Calculations on F on P's site in zinc-blende BP (F-43m) (with the pure elements as reservoirs) with r2SCAN with HSE06 band edges (remark: not checked against measurements) yield a formation energy ΔE_f with the Fermi level at the center of the bandgap of 1.81 eV and a preferred defect charge q with the electron chemical potential at mid-gap of 0.00 e.
Calculations on gaseous MoCl2 (name: molybdenum dichloride) with ωB97X-D3(BJ) yield a Mo Hirshfeld charge of 0.50 e, a net charge on each Cl atom from Hirshfeld population analysis of -0.25 e, an unpaired spin population on molybdenum from Hirshfeld analysis of 3.74 and a Hirshfeld spin population per Cl atom of 0.13.
Calculations on the reaction dmap* → CH3N(CH3)CH2C(CH3)O* + H* on Ni(111) (dmap: 1-dimethylamino-2-propoxide) with RPBE//rev-vdW-DF2 (remark: not checked against measurements) yield a surface reaction energy ΔE, each adsorbate in its own cell of 0.39 eV.
Calculations on the gas-phase dissociative electron attachment e⁻ + MoO2(OEt) → MoO(OEt)⁻ + O with PBE0-D3(BJ)//ωB97X-D3(BJ) (remark: not checked against measurements) yield a 0 K thermochemical threshold energy of 5.35 eV.
With r2SCAN ΔSCF on r2SCAN+rVV10 geometries, we obtain for a C atom (bonded to 3 H and Si; one of 3 alike) of intact adsorbed SiMe3(OMe) on pristine tungsten (110) substrate (surface coverage 0.88 nm⁻²) (remark: not checked against measurements; the hole is probably overscreened in this small cell; a charge-transfer final state, so the main line may lie higher) a core-level C 1s binding-energy shift (relative to C bonded to 3 H and Si in gaseous SiMe3(OMe), after adding the adsorbate-free surface's work function) of 0.36 eV and a final-state (screening) part of the C 1s shift (relative to C bonded to 3 H and Si in gaseous SiMe3(OMe), after adding the adsorbate-free surface's work function) of -1.27 eV.
With ωB97M-V//ωB97X-D3(BJ), we obtain for gaseous ReF⁻ (anion of: rhenium monofluoride) a spin multiplicity of the lowest electronic state of 6.
Calculations on the reaction H(surface) + 1/2 I2(g) → I(surface) + 1/2 H2(g) on Si(100)-(2×1):H (one H on each dimer atom) with 1.7 H per nm² replaced by I (1.18 nm² slab cell) with HSE06//r2SCAN+rVV10 (remark: r2SCAN+rVV10 missed its lab check on metals) yield a coverage-averaged reaction energy, 0 → this coverage of -0.80 eV.
Calculations on an O atom (bonded to 3 In and 1 Zn; 3.82 Å from the defect) at interstitial H (charge -1; as a hydroxyl; nearest metals Ga at 2.4 Å, Zn at 2.5 Å, Ga at 2.8 Å, Ga at 2.9 Å and In at 3.0 Å) in amorphous In-Ga-Zn oxide (In:Ga:Zn = 4:2:3) with HSE06 on r2SCAN geometries (remark: such values missed their lab check; a learned potential made the glass; it may ionize in a larger cell; metals trap two of the electrons, and in HSE06 such forms are almost never as stable as charge +1; includes a lasting rearrangement of the glass) yield a ¹⁷O quadrupolar coupling constant C_Q of -1.92 MHz.
With transition-state theory on HSE06-D3(BJ)//r2SCAN+rVV10, we obtain for the reaction O-H* + Mo(PhEt)2 → O-Mo(PhEt)(PhEt·H)* (Mo(PhEt)2 = bis(ethylbenzene)molybdenum) at a full inhibitor layer of bis(dimethylamino)dimethylsilane (bound by SiMe2(NMe2)2 + H* → SiC4H12N* + C2H7N; 1.8 per nm²), less one molecule per cell, on OH-terminated amorphous Al₂O₃ (7.2 OH nm⁻²) (1.11 nm² supercell, gas pressure 10 Pa) (remark: not checked against measurements; an unconfirmed saddle; crowded by its periodic images; one patch of a glass that a learned potential made; the slab has a lower form; with estimated vibrations) an Arrhenius activation energy at 250 °C, relative to the adsorbed state of 1.82 eV, a base-10 logarithm of the unimolecular rate constant from the adsorbed state in s⁻¹ at 250 °C of -5.3 and a log10 of the gross forward rate per site in s⁻¹ at 250 °C, not corrected for the reverse reaction of -7.0.
Calculations on the aqueous conversion of [Cu(C6H5O2)(H2O)3]⁺ (square pyramidal, doublet, ligand bound by 1 phenolic O and 1 phenolic OH, protonated at coordinated phenolic O) to [Cu(C6H5O2)(H2O)4]⁺ (square pyramidal, doublet, ligand bound by 1 phenolic O, protonated at phenolic O) (balanced by liquid water; ligand, in any protonation state: catecholate) with ωB97M-V/SMD//B3LYP-D4 with no outer waters (remark: not checked against measurements) yield a standard Gibbs free energy change at 25 °C of 7.5 kJ mol⁻¹.
Calculations on an O atom (bonded to 2 In, 1 Ga and 1 Zn; 2.77 Å from the defect) at an O vacancy holding one H (charge +1; as H on metal; the missing O was bonded to 2 In and 1 Ga; nearest metals In at 2.0 Å, In at 2.1 Å, Ga at 3.0 Å, In at 3.3 Å and Zn at 3.3 Å) in non-crystalline In–Ga–Zn oxide with [In]:[Ga]:[Zn] = 1:2:1 with HSE06 on r2SCAN geometries (remark: such values missed their lab check; a learned potential made the glass) yield a ¹⁷O quadrupolar coupling constant C_Q of -2.42 MHz.
Calculations on an N atom (in C6H18N3Sn; bonded to 2 C and Sn, and to Al of the surface) of reacted Sn(NMe2)4 (split into C6H18N3Sn (on Al and Ru) and C2H6N (on Al and Ru)) on clean (110) surface of RuAl (surface coverage 1.00 nm⁻²) with RPBE ΔSCF on r2SCAN+rVV10 geometries (remark: not checked against measurements; other products may be lower) yield a vacuum-referenced N 1s binding-energy shift (using the adsorbate-free surface work function) relative to N bonded to 2 C and Sn in gaseous Sn(NMe2)4 of -0.73 eV.
Calculations on the reaction Ti-O + HF → Ti-F + H-O of one molecule with one Ti-O bond in amorphous TiO2 (at one 1.88 Å bond picked for a low transition state, with the attacked Ti bonded to 6 O, and the leaving O to 3 Ti at angles of 94° and 131° to the bond) with PBE0-D3(BJ) on r2SCAN+rVV10 geometries (remark: the same calculation in r2SCAN+rVV10 missed its lab check on reaction energies; a learned potential made the glass; other bonds change too; the search is unsure in glasses with a metal; the attacked bond doesn't fully break) yield a reaction energy ΔE referenced to the isolated molecule and the bare glass, negative if favorable of -0.32 eV.
With DD-PBE0 + transition-state theory with r2SCAN prefactors, we obtain for H_O (one H on an O site) in amorphous In-Sn-Zn oxide with In:Sn:Zn = 3:1:2 (averaged across sites) (remark: a learned potential made the glass; not checked against measurements; in r2SCAN it would probably ionise first at some sites) a common logarithm of the jump frequency in s⁻¹ for the lowest-barrier H migration step among metal cations, charge state +1, at 100 °C of -6.8, a common logarithm of the jump frequency in s⁻¹ for the lowest-barrier H migration step among metal cations, charge state +1, at 250 °C of -1.1 and a common logarithm of the jump frequency in s⁻¹ for the lowest-barrier H migration step among metal cations, charge state +1, at 400 °C of 2.1.
With ωB97M(2)//PBE0-D3(BJ), we obtain for the gas-phase reaction WOCl4 + NH3 → WOCl3(NH2) + HCl (remark: not checked against measurements; the barrier from the reactants' complex may be much higher) an apparent enthalpy barrier of the single step at 298 K, relative to infinitely separated reactants of 55.4 kJ mol⁻¹.
Calculations on perovskite SrTiO3 with 4 La for Sr and 4 Ga for Ti in 8 formula units (one quasi-random cell, stress-free, space group P1, pseudocubic axes a ≤ b ≤ c, single domain at 0 K and fixed strain) with DFT-LDA (remark: the same calculation in r2SCAN+rVV10 missed its lab check; the cell is polar, so this may be a frozen ferroelectric's response; omits the quantum motion that keeps real SrTiO3 non-polar) yield a directionally averaged static relative permittivity ε_r of 51.8, an ε_a(0) of 53.2, a static κ along the b axis of 48.3 and a static dielectric tensor component ε_cc of 53.8.
Calculations on CCHC adsorbed on Ru(0001) with rev-vdW-DF2 (remark: this method missed its lab check) yield a formation energy relative to CH₄(g) and H₂(g) of 3.27 eV.
Calculations on magnesium replacing silicon complexed with a hydrogen interstitial defect in 4H-SiC (4H polytype, charge -1, on the Si site with 4 C at 1.88 to 1.89 Å, atom: C with 1 H at 1.09 Å, 3 Si at 1.87 to 1.88 Å and 1 Mg at 2.55 Å, 1.1 Å from the defect) with r²SCAN yield a ground-state partial charge on carbon from Bader analysis of -2.04 e and a Δq_Bader(C) relative to the pristine bulk of 0.69 e.
With r2SCAN ΔSCF on r2SCAN+rVV10 geometries, we obtain for a surface Mg atom (bonded to 4 O, and to F and C of the adsorbate; 0.1 Å above the adsorbate-free surface's top heavy atom) beside reacted CF2 (split into CO (with O from the slab, on Mg) and 2 × F (on Mg)) on clean (100) surface of MgO (surface coverage 0.71 nm⁻²) (remark: its lab check passed, but had no case like this; its calibration, in a metal, may not carry over; other products may be lower) a Mg 2p3/2 core-electron binding energy (CEBE) from the adsorbate-free substrate's vacuum level on a scale anchored to one measured line of 54.13 eV.
Calculations on CHC(O)CHO(a) → CHC(O)CO(a) + H(a) on the Cu(111) facet with optB88-vdW//rev-vdW-DF2 (remark: not checked against measurements) yield a surface reaction energy ΔE, each adsorbate in its own cell of 0.65 eV.
Calculations on bcc Mo(110) roughened by 0.75 monolayer of its own atoms on random lattice sites (2 structures sampled and averaged, surface repeat unit of 112 Å²) with r²SCAN (remark: not checked against measurements) yield a share of surface-reflected electrons that conserve k∥ of 0.38 and an electron band-switching probability on reflection of 0.38.
With PBE0-D3(BJ) on r2SCAN+rVV10 geometries, we obtain for the reaction Ta-O + NH3 → Ta-NH2 + H-O of one molecule with one Ta-O bond in amorphous Ta2O5 (at one 2.04 Å bond picked for a low transition state, with the attacked Ta bonded to 6 O, and the leaving O to 2 Ta at an angle of 159° to the bond) (remark: barely checked against measurements; a learned potential made the glass; other bonds change too; probably about 0.2 eV too low, to judge by coupled cluster on molecules; the search is unsure in glasses with a metal; the attacked bond doesn't fully break; includes a lasting rearrangement of the glass; a higher saddle may lie on the way) a barrier height ΔE‡ relative to the infinitely separated molecule and glass of -0.02 eV.
With r²SCAN, we obtain for a single O atom inserted into amorphous Ti₃₅Si₂₂N₄₃ (one simulation box, in the deepest energy well, surrounded by Ti at 1.94, 1.98, 2.05 and 2.39 Å) (remark: a learned potential made the glass) a lowest of the three normal-mode frequencies of oxygen in a rigid host of 368 cm^-1, a frozen-host O vibrational frequency ν_2 (second of three in ascending order) of 439 cm^-1 and a wavenumber of the highest of three localised oxygen modes in a rigid host of 577 cm^-1.
With r2SCAN on r2SCAN+rVV10 geometries, we obtain for the adsorbed product of the step O-Hf(C5H5)(NMe2)2* + H2O2 → O-Hf(C5H5)(NMe2)(OOH)* + HNMe2 (earlier: HfCp(NMe2)3 binds at O-H and loses NMe2 as HNMe2) on α-cristobalite SiO2(101) with 4.9 single silanols per nm² (coverage 0.61 per nm²) (remark: the product may have lower forms) a vacuum level with the adsorbate relative to that of the adsorbate-free surface of -0.24 eV.
Calculations on the 180° domain wall on (10-10) in wurtzite InN (the zigzag inversion boundary IDB*) with LDA on r2SCAN+rVV10 geometries (remark: not checked against measurements; one structure has almost no gap) yield a DW energy of 226.7 mJ/m² and an areal energy barrier for rigid domain-wall motion by one step of 377.3 mJ/m².
With ωB97M-V//ωB97X-D3(BJ), we obtain for dissociative electron ionisation of an isolated SiH molecule into Si⁺, neutral H and 2 outgoing electrons (remark: not checked against measurements) a 0 K thermochemical threshold energy of 10.99 eV.
With HSE06 on r2SCAN+rVV10 geometries, we obtain for Zr-doped 180° (110) domain wall (Zr on the Hf site) in the polar orthorhombic Pca2_1 phase of Hf₀.₅Zr₀.₅O₂ (with the tetragonal pattern reversed and the polar layers in register, cations ordered in planes that alternate along c, charge 0, defect at (0.5, 0.5, 0) of the non-polar parent's cell, one defect per 74 Å² of wall) (remark: not checked against measurements) a defect–wall interaction energy, with attraction counted as positive of 0.020 eV and a defect energy offset between the two domains, magnitude of 0.001 eV.
Calculations on the ionizing collision of an electron with a free XeF₄ molecule producing XeF₃ + F⁺ + 2e with r2SCAN-D4//ωB97X-D3(BJ) (remark: not checked against measurements) yield a 0 K thermochemical threshold energy of 19.93 eV.
With harmonic transition-state theory on rev-vdW-DF2, we obtain for the reaction CuCl* → Cu* + Cl* on Al-terminated θ-CuAl2(001) precovered with 15.7 Al per nm² (slab cell with a surface area of 1.46 nm²) (remark: this method missed its lab check on clean surfaces' barriers; the surface itself rearranges; an adsorbed state may be short-lived; it may split as it lands) a log10(k_f/s⁻¹) at 200 °C of 11.9, a log10(k_f/s⁻¹) at 300 °C of 12.0 and a log10(k_f/s⁻¹) at 400 °C of 12.1.
Calculations on an H on metal at an O vacancy holding one H (charge -1; with two electrons trapped on metals) in a-InGaZnO₄ (cooling rate 270 K/ps) with r²SCAN (remark: such values missed their lab check, which had only other elements; a learned potential made the glass; most sites may ionize in a larger cell; some sites aren't minima in HSE06; most sites include a lasting rearrangement of the glass; most sites are probably less stable than at charge +1) yield a size of the quadrupole coupling C_Q of ²H (mean over the 4 sites where it's bonded to 1 In and 1 Ga) of 0.072 MHz.
With r²SCAN, we obtain for Al_Ga-H complex near the a-Al₂O₃/a-InGaZnO₄ interface (0.4 Å from interface 1 on the amorphous InGaZnO₄ side) (remark: one site in one model; not checked against measurements) an energy required to remove the H atom to a free atom, with the Fermi level at the VBM of amorphous InGaZnO₄ of 5.14 eV, an E_bind of H (isolated-atom reference, positive = stable against loss of the atom), E_F at mid-gap of amorphous InGaZnO₄ of 4.38 eV and a hydrogen binding energy (positive when bound, relative to the free atom) for E_F at the bottom of the conduction band of amorphous InGaZnO₄ of 3.63 eV.
Calculations on one Ne atom in ZrO₂ glass (bottleneck geometry for a single cell: centre to nearest atom of the empty glass 1.61 Å, ring composition 5 Zr and 5 O, shortest guest–glass separation Ne···O 2.12 Å) with transition-state theory on r2SCAN+rVV10 (remark: not checked against measurements; a learned potential made the glass; bonds of the glass change; uncertain by an order of magnitude or more; a real film may be far more permeable) yield a log10 of that cell's dilute-gas permeability in mol/(m s Pa) at 25 °C of -67.1, a log10 of that cell's dilute-gas permeability in mol/(m s Pa) at 200 °C of -47.4 and a log10 of that cell's dilute-gas permeability in mol/(m s Pa) at 400 °C of -37.4.